First-principles data

crystal & system & method & remark & result \\
\hline
a-HfO$_{2}$ with a surface OH coverage of 6.7 per nm² & reaction Ru(tmm)(CO)3 → Ru(tmm)(CO)2* + CO (Ru(tmm)(CO)3 = tricarbonyl(trimethylenemethane)ruthenium) at a full inhibitor layer of (dimethylamino)trimethylsilane (bound by SiMe3(NMe2) + H* → SiC3H9* + C2H7N; 2.5 per nm²), simulation cell cross-section 1.19 nm² & ωB97M-V//r²SCAN+rVV10 & not checked against measurements; one patch of a glass that a learned potential made & E(adsorbed products) − E(separated reactants) 1.26 eV \\
bare W(110) & reaction HfCp(NMe2)3 → C11H22HfN3* + H* (by C-H scission; HfCp(NMe2)3 = (cyclopentadienyl)tris(dimethylamido)hafnium) at a full inhibitor layer of pyrrole (bound by pyrrole → C4H4N* + ½ H2; 4.7 per nm²), 1.48 nm² cell & rev-vdW-DF2//r²SCAN+rVV10 & not checked against measurements; a product has no bond to the surface, and might desorb & E(adsorbed products) − E(separated reactants) 0.00 eV \\
ligand-dissociation step Rh(cyclo[CCHCHCHCH])* ⟶ Rh* + cyclo[CCHCHCHCH]* at the Rh(211) surface & - & RPBE//rev-vdW-DF2 & this method puts whole depositions too far uphill & ΔE$_{rxn}$ (species adsorbed separately) 0.33 eV \\
amorphous MoO3 with 4.1 OH per nm² (a model of molybdenum's native oxide) & reaction [C6H6N]* + HfCl4 → Cl* + [C6H6N]HfCl3 at a full inhibitor layer of aniline (bound by aniline + OH* → C6H6N* + H2O; 2.7 per nm²), 1.46 nm² cell & rev-vdW-DF2//r²SCAN+rVV10 & not checked against measurements; one patch of a glass that a learned potential made & reaction energy from the separated reactants to the separated products 0.58 eV \\
step from cyclo[C(C(C)(CH$_{2}$))CH(O)CHC(C)CHCH]* and O* (initial state) to cyclo[C(C(C)(CH$_{2}$))CH(O)CC(C)CHCH]* and OH* (final state) on the Ru(0001) facet & - & RPBE//rev-vdW-DF2 & not checked against measurements & ΔE$_{rxn}$ (species adsorbed separately) 1.58 eV \\
H$_{2}$O* dissociation to OH* + H* on Br/Mo(110) with 6.2 Br atoms/nm² & cell cross-section 1.12 nm^2 & RPBE//rev-vdW-DF2 & not checked against measurements & ΔE$_{rxn}$ (species adsorbed separately) -0.94 eV \\
mono-H-terminated Si(100)-(2×1) (one H bonded to each dimer atom) & etch step F2(g) → F (on a further Si) + F (on a further Si), with the surface's Si-Si parted (the first reaction of F2 near the Si-Si dimer bond of (*O)2(*SiH)SiH; O inserted in two of its back bonds), 1.18 nm^2 surface supercell & rev-vdW-DF2//r²SCAN+rVV10 & not checked against measurements & energy change from the separated reactants to the product -6.68 eV \\
the reaction cyclo[CH2CH2CHCHCH]* → CpH* + H* on Ir(111) & - & optB88-vdW//rev-vdW-DF2 & not checked against measurements & ΔE$_{rxn}$ (species adsorbed separately) -0.43 eV \\
θ-CuAl$_{2}$(001), Al-terminated: cyclo[CCH$_{2}$CH$_{2}$CHCHCH$_{2}$CH$_{2}$CH]* → cyclo[CCH$_{2}$CH$_{2}$CHCHCHCH$_{2}$CH]* + H* & - & optB88-vdW//rev-vdW-DF2 & not checked against measurements & ΔE$_{rxn}$ (species adsorbed separately) 0.20 eV \\
a-SiO$_{2}$ with a surface OH coverage of 4.1 per nm² & reaction O-H* + MoO2Cl2 → O-MoO2Cl* + HCl at a full inhibitor layer of 1,3-diisopropylimidazol-2-ylidene (bound by IiPr + H* → C9H17N2*; 0.7 per nm²), simulation cell cross-section 1.45 nm² & r²SCAN+rVV10 & not checked against measurements; one patch of a glass that a learned potential made; the slab has a lower form & reaction energy from the separated reactants to the separated products -0.82 eV \\
elementary step CH$_{2}$N* → HCN* + H* at the Al/Sc-terminated (111) surface of Al$_{3}$Sc & - & r²SCAN+rVV10//rev-vdW-DF2 & not checked against measurements & ΔE$_{rxn}$ (species adsorbed separately) 0.11 eV \\
hydroxylated (0001) surface of hexagonal La$_{2}$O$_{3}$ with 10.0 OH groups per nm² & reaction O-H* + HfCl4 → O-HfCl3* + HCl, simulation cell cross-section 1.20 nm² & rev-vdW-DF2//r²SCAN+rVV10 & not checked against measurements; other bonds change too; the slab has a lower form; the surface has many forms, and lower ones may exist & E(adsorbed products) − E(separated reactants) -2.33 eV; reaction energy from the separated reactants to the separated products -1.85 eV; desorption energy of the gaseous by-product 0.48 eV \\
native oxide of tungsten, modeled as amorphous WO$_{3}$ with 4.1 OH per nm² & reaction O-H* + MoOCl4 → O-MoCl4(OH)*, simulation cell cross-section 1.46 nm² & rev-vdW-DF2//r²SCAN+rVV10 & not checked against measurements; one patch of a glass that a learned potential made; other bonds change too & E(adsorbed products) − E(separated reactants) -0.21 eV \\
O$_{2}$* decomposition into 2 O* over O-covered, Si-terminated tetragonal MoSi$_{2}$(112) (7.3 O/nm² before reaction) & cell cross-section 1.24 nm^2 & rev-vdW-DF2 & not checked against measurements; the surface itself rearranges; the layer rearranges into a lower form than its reference; an adsorbed state may be short-lived; it may split as it lands; the layer has a lower arrangement that the search missed; may include a further rebuilding of the surface & ΔE$_{rxn}$ (species adsorbed separately) -5.70 eV \\
NH_ads + O_ads → OH_ads + N_ads on nickel-terminated δ-Ni$_{2}$Si(100) (lattice constants b < a < c) & - & r²SCAN+rVV10//rev-vdW-DF2 & not checked against measurements & ΔE$_{rxn}$ (species adsorbed separately) 0.40 eV \\
Nb(110) with 3.3 F per nm² on its terrace & etch step *NbO + *F → NbOF(g) (the Nb is an adatom, and takes F from the terrace), 1.23 nm² cell & r²SCAN+rVV10 & not checked against measurements & surface reaction energy before product desorption 0.25 eV; reaction energy with the product kept adsorbed in its lowest-energy geometry found -0.21 eV \\